Simulation summary

Q: What does r2SCAN+rVV10 give for Cd3Zn5Br16 (C2) (temperature: 200)?
A: The four-phonon scattering fraction for heat-carrying modes at 200 K from the Boltzmann transport equation with r2SCAN is 14.2 % and the phonon MFP at 50% of cumulative κL at 200 K from the Boltzmann transport equation with r2SCAN is 19.1 nm.